crystal	space group	theory	bulk modulus [GPa]
Zn2CoFeHf8	I4/mmm	DFT (r2SCAN)	124